Calculations on Bi2Sn2Te5 (P-3m1) with HSE06 + spin-orbit coupling yield a thermopower S (undoped, T = 300 K) of 130 μV/K, a thermopower S (undoped, T = 600 K) of 108 μV/K and a thermopower S (undoped, T = 900 K) of 91 μV/K.
With r2SCAN, we obtain for CsAcMo2O8 (P-3m1) a mean phonon frequency ⟨ω⟩ for Cs atoms of 47 cm^-1, a mean phonon frequency ⟨ω⟩ for Ac atoms of 96 cm^-1, a mean phonon frequency ⟨ω⟩ for Mo atoms of 294 cm^-1 and a mean phonon frequency ⟨ω⟩ for O atoms of 396 cm^-1.
Calculations on In₂Te₂Se (Cc, no. 9) with r2SCAN+rVV10 and r2SCAN yield a position of the strongest Raman peak of 115 cm^-1, a percent of the area under the Raman spectrum due to the strongest band of 47, a Raman scattering efficiency of the most intense mode of 13000 ×10⁻⁹ per cm per sr, a Raman scattering efficiency integrated over the whole spectrum of 28000 ×10⁻⁹ per cm per sr and an average electronic dielectric constant of 8.08.
With r2SCAN + spin-orbit coupling, we obtain for electrons in the conduction band of LaCuO₂ (P6₃/mmc, no. 194) a S (300 K, doping 1e+18 cm⁻³) of -612 μV/K, a S (300 K, doping 1e+19 cm⁻³) of -414 μV/K, a S (300 K, doping 1e+20 cm⁻³) of -224 μV/K and a S (300 K, doping 1e+21 cm⁻³) of -82 μV/K.
With r2SCAN+U, we obtain for NiCoFeF6 (P42nm) (at 300 K) a frequency below which phonons contribute 50% of κ_L in 100 nm grains of 95 cm^-1 and a frequency below which phonons contribute 90% of κ_L in 100 nm grains of 215 cm^-1.
With r2SCAN+rVV10, we obtain for Cs₂Gd₆N₂Te₇ (C2/m, no. 12) a percent change in lattice parameter a per 1% change in volume of 0.47, a per cent change in b-axis length for a unit-cell volume change of 1 per cent of 0.28 and a per cent change in c-axis length for a unit-cell volume change of 1 per cent of 0.31.
Calculations on electrons in the conduction band of Zn(OH)F (Pnma, no. 62) with HSE06 + spin-orbit coupling yield a S (900 K, doping 1e+18 cm⁻³) of -523 μV/K, a S (900 K, doping 1e+19 cm⁻³) of -326 μV/K and a S (900 K, doping 1e+20 cm⁻³) of -146 μV/K.
Calculations on positive charge carriers (holes) in ordered CdSe₀.₂₅S₀.₇₅ (Pmn2₁, no. 31) with r2SCAN + spin-orbit coupling yield a S (600 K, doping 1e+18 cm⁻³) of 660 μV/K, a S (600 K, doping 1e+19 cm⁻³) of 463 μV/K, a S (600 K, doping 1e+20 cm⁻³) of 272 μV/K and a S (600 K, doping 1e+21 cm⁻³) of 116 μV/K.